DFT results

With r2SCAN, we obtain for FeSi2 (Cmce) a ΔEf of -0.28 eV atom⁻¹. Measurements on it find a formation enthalpy of -18.6 kcal/mol (298 K).